Calculated properties

compound, space group, case, theory, average nearest-neighbor distance ⟨dNN⟩ [Å], distance between the top and bottom atomic planes of the slab [Å], minimum distance between any two atoms [Å]
CoNi, #59, "(001) facet, 12.8 Å film", DFT-PBEsol, 2.387, 11.88, 2.335
GaAlAs2, #8, "(010) facet, 4.0 Å film", DFT-PBEsol, 2.406, 2.540, 2.402
Ta2NbGe6, #21, "(001) facet, 6.8 Å film", DFT-PBE, 2.659, 4.896, 2.588
HgTe, F-43m, "(110) surface, 6.9 Å film", DFT-PBEsol, 2.774, 4.980, 2.763